DFT results

At the r²SCAN level, Hf3O8Sn (I-42m) (+3.6% biaxial strain in the (001) plane) (remark: doubtful: the result may have an error that comes from the set-up or the analysis) shows a longest distance from Hf to its first shell of neighbours of 2.261 Å.
According to r²SCAN, C49 HfSi2 (Cmcm) (at 4 GPa) has a longest distance from Hf to its first shell of neighbours of 2.917 Å and a change in volume of -2.855 %.
According to r²SCAN, Al5Hf (Cmmm) (-1% uniaxial strain along [001]) has a longest distance from Hf to its first shell of neighbours of 2.914 Å and a mean transverse strain of 0.375 %.
According to r²SCAN, Hf2Sn (Cmmm) (+1% biaxial strain in the (100) plane) has a longest distance from Hf to its first shell of neighbours of 3.309 Å and a strain normal to the (100) plane of -1.116 %.
At the HSE level, HfK2PbTe4 (P2/m) (at 1 GPa) shows a longest distance from Hf to its first shell of neighbours of 2.952 Å and a change in volume of -3.227 %.
At the r²SCAN level, Hf3TaN4 (Pmm2) (+0.75% uniaxial strain along [100]) shows a longest distance from Hf to its first shell of neighbours of 2.281 Å and a mean transverse strain of -0.155 %.
According to r²SCAN, cotunnite HfO2 (Pnma) (+2.4% biaxial strain in the (001) plane) has a longest distance from Hf to its first shell of neighbours of 2.580 Å and a strain normal to the (001) plane of -1.987 %.
According to r²SCAN, Hf4ScTi (Amm2) has a longest distance from Hf to its first shell of neighbours of 3.237 Å.
According to r²SCAN, Hf3O8Pb (Immm) (-2% biaxial strain in the (001) plane) has a longest distance from Hf to its first shell of neighbours of 2.086 Å and a strain normal to the (001) plane of 0.808 %.
According to r2SCAN+D3(BJ), HfI6V (C2/m) (+0.75% biaxial strain in the (0001) plane) has a longest distance from Hf to its first shell of neighbours of 2.842 Å and a strain normal to the (0001) plane of -0.105 %.
According to r2SCAN+D3(BJ), Hf2SSe5Sn (Cm) (+2% uniaxial strain along [010]) has a longest distance from Hf to its first shell of neighbours of 2.728 Å and a mean transverse strain of -0.481 %.
According to r2SCAN+D3(BJ), HfSe2Te2Zr (C2/m) (-0.8% biaxial strain in the (100) plane) has a longest distance from Hf to its first shell of neighbours of 2.865 Å and a strain normal to the (100) plane of 0.349 %.
At the r²SCAN level, HfNi6Sc3Zr2 (C2/m) (+1% biaxial strain in the (001) plane) shows a longest distance from Hf to its first shell of neighbours of 2.780 Å and a strain normal to the (001) plane of -1.144 %.
According to r²SCAN, HfMnTi4 (C2/m) (-1.2% biaxial strain in the (001) plane) has a longest distance from Hf to its first shell of neighbours of 3.103 Å and a strain normal to the (001) plane of 0.863 %.
At the r²SCAN level, CuHfIr (Cmcm) shows a longest distance from Hf to its first shell of neighbours of 3.355 Å.
According to HSE, Rb2Cu2HfS4 (C222) (-1.5% uniaxial strain along [001]) has a longest distance from Hf to its first shell of neighbours of 2.378 Å and a mean transverse strain of 0.335 %.
According to r2SCAN+D3(BJ), HfSe3 (P21/m) (-1.5% uniaxial strain along [010]) has a longest distance from Hf to its first shell of neighbours of 2.876 Å and a mean transverse strain of 0.339 %.
At the r²SCAN level, HfNi5 (Cmmm) (-1.5% biaxial strain in the (100) plane) shows a longest distance from Hf to its first shell of neighbours of 2.593 Å and a strain normal to the (100) plane of 1.782 %.
According to r²SCAN, HfNZr2 (C2) (+0.5% uniaxial strain along [100]) has a longest distance from Hf to its first shell of neighbours of 2.242 Å and a mean transverse strain of -0.148 %.
At the r²SCAN level, Co3HfIn3Zn3Zr2 (Imm2) (+1.5% biaxial strain in the (001) plane) shows a longest distance from Hf to its first shell of neighbours of 2.746 Å and a strain normal to the (001) plane of -2.054 %.